DFT results

The (11-20) surface of Co₂AuCu₃Sn₆ intermetallic [#149] (3.5 Å slab) was studied in r²SCAN, where its E_surf equals 0.9 J/m².
Within GGA-PBEsol, the (110) surface of Y₂PtAl intermetallic [#123] (10.0 Å slab) is found to have an E_surf of 1.3 J/m².
Within HSE, the (110) surface of Ca₅ZnIn₄ intermetallic [#123] (10.7 Å slab) (remark: doubtful: it includes the strain energy of another functional's geometry) is found to have an E_surf of 0.7 J/m².
Within SG4, the (100) surface of SrAg2Bi2 [P4/nmm] (9.5 Å film) (remark: doubtful: it includes the strain energy of another functional's geometry) is found to have an E_surf of 0.6 J/m².
Within GGA-PBEsol, the (010) surface of Cd3Se2Te [Fdd2] (6.6 Å film) is found to have an E_surf of 0.3 J/m².
The (100) surface of barium oxide Ba₂O [#129] (10.1 Å slab) was studied in GGA-PBEsol, where its E_surf equals 0.3 J/m².
Within GGA-PBEsol, the (10-10) surface of HfNiAl [P-62m] (17.7 Å film) is found to have an E_surf of 2.4 J/m².
Within r2SCAN+SOC, the (010) surface of TaNbMo₂ intermetallic [#35] (11.4 Å slab) (remark: doubtful: it includes the strain energy of another functional's geometry) is found to have an E_surf of 2.7 J/m².
Within HISS, the (101) surface of Pd₃Al intermetallic [#140] (4.4 Å slab) (remark: doubtful: it includes the strain energy of another functional's geometry) is found to have an E_surf of 1.4 J/m².
The (110) surface of V₄Cr₅ intermetallic [#139] (6.1 Å slab) was studied in r2SCAN+rVV10, where its E_surf equals 3.5 J/m².
The (110) surface of MnAu4Ag [P4/mmm] (9.5 Å film) was studied in HSE (remark: not the ground state; doubtful: it includes the strain energy of another functional's geometry), where its E_surf equals 0.8 J/m².
Within GGA-PBEsol, the CsHgBrI₂(010) surface [#11] (13.4 Å slab) is found to have an E_surf of 0.1 J/m².
The (110) surface of WMo₂Cr intermetallic [#99] (4.3 Å slab) was studied in HSE (remark: doubtful: it includes the strain energy of another functional's geometry), where its E_surf equals 3.3 J/m².
the Ga₄BAs₃Sb₂(11-20) surface [#160] (4.0 Å slab) was studied in HISS (remark: doubtful: it includes the strain energy of another functional's geometry), where its E_surf equals 0.5 J/m².
Within GGA-PBEsol, the (100) surface of erbium iron boride ErFe₂B₂ [#139] (7.1 Å slab) is found to have an E_surf of 2.7 J/m².
Within DFT-LDA, the (010) surface of cesium silver copper oxide Cs₂AgCuO₄ [#38] (13.0 Å slab) (remark: doubtful: it includes the strain energy of another functional's geometry) is found to have an E_surf of 0.3 J/m².
The (100) surface of TaW intermetallic [#2] (10.5 Å slab) was studied in PET-OMat-S (machine-learned potential), where its E_surf equals 3.0 J/m².
The (110) surface of MgTbNi [Cmcm] (10.4 Å film) was studied in GGA-PBEsol, where its E_surf equals 1.3 J/m².
The (10-10) surface of titanium cobalt selenide Ti₆CoSe₂ [#189] (17.8 Å slab) was studied in r²SCAN, where its E_surf equals 1.3 J/m².
Within GGA-PBEsol, the (100) surface of magnesium vanadium oxide Mg₂V₃O₈ [#12] (9.8 Å slab) is found to have an E_surf of 1.1 J/m².
The (11-20) surface of strontium bismuth oxide SrBiO₃ [#148] (9.1 Å slab) was studied in MACE-MPA-0 (machine-learned potential), where its E_surf equals 0.5 J/m².
Within DFT-LDA, the (10-10) surface of Ni5Al [P-62m] (3.7 Å film) (remark: doubtful: it includes the strain energy of another functional's geometry) is found to have an E_surf of 3.4 J/m².
Within GGA-PBEsol, the (001) surface of potassium tungsten sulfide K₃WS₄ [#217] (11.4 Å slab) is found to have an E_surf of 0.2 J/m².
Within SevenNet-0 (machine-learned potential), the (101) surface of indium gallium telluride InGaTe₂ [#140] (10.4 Å slab) is found to have an E_surf of 0.2 J/m².
the Be₂SnSiP₄(100) surface [#82] (13.1 Å slab) was studied in PET-OMat-S+D3(BJ) (machine-learned potential), where its E_surf equals 1.3 J/m².
The (010) surface of cobalt nickel boride CoNiB [#43] (9.2 Å slab) was studied in r²SCAN (remark: doubtful: it includes the strain energy of another functional's geometry), where its E_surf equals 2.5 J/m².
The (110) surface of MgAg₂Zn intermetallic [#225] (9.0 Å slab) was studied in r²SCAN, where its E_surf equals 1.0 J/m².
Within HISS, the (110) surface of MgSc₂Co intermetallic [#123] (8.8 Å slab) (remark: doubtful: it includes the strain energy of another functional's geometry) is found to have an E_surf of 1.4 J/m².
The (100) surface of lanthanum silver oxide LaAgO [#129] (12.0 Å slab) was studied in MACE-MPA-0 (machine-learned potential), where its E_surf equals 0.7 J/m².
The (110) surface of TiAuAl intermetallic [#107] (8.3 Å slab) was studied in PET-MAD-S 1.6 (machine-learned potential), where its E_surf equals 1.5 J/m².
The (110) surface of MgScCu₂ intermetallic [#225] (6.7 Å slab) was studied in PET-OMat-S (machine-learned potential), where its E_surf equals 1.2 J/m².
Within rev-vdW-DF2, the C40 VSi₂(11-20) surface [#180] (9.8 Å slab) (remark: doubtful: it includes the strain energy of another functional's geometry) is found to have an E_surf of 2.5 J/m².